Crystal; System; Functional; Remark; Result
gas-phase reaction Cu(nacnac)(PF3) → Cu(nacnac) + PF3; nacnac: N,N'-dimethyl-2,4-pentanediiminato; ωB97M(2)//PBE0-D3(BJ); this method missed its lab check; DH_298 (bond dissociation enthalpy) 138.8 kJ/mol
gas-phase reaction MgCp(NHtBu) → MgCp + NHtBu; -; PBE0-D3(BJ); not checked against measurements; "DH_298 (bond dissociation enthalpy) 303.3 kJ/mol; molar reaction entropy Δ_rS_m at 298 K and 1 bar 163 J/(mol K)"
gas-phase reaction V(O)H3 → V(O)H2 + H; -; ωB97M(2)//PBE0-D3(BJ); not checked against measurements; DH_298 (bond dissociation enthalpy) 227.0 kJ/mol
gas-phase reaction GaMe2(NEt2) → GaMe2 + NEt2; -; ωB97M-V//PBE0-D3(BJ); not checked against measurements; "DH_298 (bond dissociation enthalpy) 327.7 kJ/mol; ΔGr at 298 K and 1 bar 271 kJ/mol; ΔGr at 500 K and 1 bar 232 kJ/mol; ΔGr at 700 K and 1 bar 193 kJ/mol"
the gas-phase reaction AgI → Ag + I; -; r²SCAN-D4//PBE0-D3(BJ); -; DH_298 (bond dissociation enthalpy) 233.5 kJ/mol
gas-phase reaction ZrCl3(NiPr2) → ZrCl3 + NiPr2; -; r²SCAN-D4//PBE0-D3(BJ); not checked against measurements; DH_298 (bond dissociation enthalpy) 364.1 kJ/mol
gas-phase reaction Zr(OH)2 → Zr(OH) + OH; -; CCSD(T)//PBE0-D3(BJ); "not checked against measurements; a ground state's spin is unsure"; DH_298 (bond dissociation enthalpy) 526.3 kJ/mol
gas-phase reaction GeI → Ge + I; -; CCSD(T)//PBE0-D3(BJ); spin-orbit coupling is treated only roughly; DH_298 (bond dissociation enthalpy) 265.2 kJ/mol
the gas-phase reaction ZrI(NMe2)3 → Zr(NMe2)3 + I; -; CCSD(T)//PBE0-D3(BJ); not checked against measurements; DH_298 (bond dissociation enthalpy) 392.4 kJ/mol
gas-phase reaction Ge(NiPr2)4 → Ge(NiPr2)3 + NiPr2; -; r²SCAN-D4//PBE0-D3(BJ); not checked against measurements; DH_298 (bond dissociation enthalpy) 179.8 kJ/mol
the gas-phase reaction Mg(iBu)Cl → MgCl + iBu; -; PBE0-D3(BJ); not checked against measurements; "DH_298 (bond dissociation enthalpy) 235.8 kJ/mol; molar reaction entropy Δ_rS_m at 298 K and 1 bar 164 J/(mol K)"
gas-phase reaction Al(dmp)3 → Al(dmp)2 + dmp; dmp: 3-dimethylaminopropyl; PBE0-D3(BJ); not checked against measurements; "DH_298 (bond dissociation enthalpy) 315.7 kJ/mol; molar reaction entropy Δ_rS_m at 298 K and 1 bar 228 J/(mol K)"
gas-phase reaction BiMe2(iPr) → BiMe2 + iPr; -; ωB97M-V//PBE0-D3(BJ); not checked against measurements; "DH_298 (bond dissociation enthalpy) 186.7 kJ/mol; ΔGr at 298 K and 1 bar 131 kJ/mol; ΔGr at 500 K and 1 bar 92 kJ/mol; ΔGr at 700 K and 1 bar 54 kJ/mol"
gas-phase reaction ReO3Cl → ReO3 + Cl; -; PBE0-D3(BJ); -; "DH_298 (bond dissociation enthalpy) 407.2 kJ/mol; molar reaction entropy Δ_rS_m at 298 K and 1 bar 142 J/(mol K)"
gas-phase reaction MgCp(OEt) → MgCp + OEt; -; ωB97M-V//PBE0-D3(BJ); not checked against measurements; "DH_298 (bond dissociation enthalpy) 396.5 kJ/mol; ΔGr at 298 K and 1 bar 351 kJ/mol; ΔGr at 500 K and 1 bar 316 kJ/mol; ΔGr at 700 K and 1 bar 282 kJ/mol"
gas-phase reaction MoMeCl5 → MoCl5 + Me; -; ωB97M(2)//PBE0-D3(BJ); -; DH_298 (bond dissociation enthalpy) 62.6 kJ/mol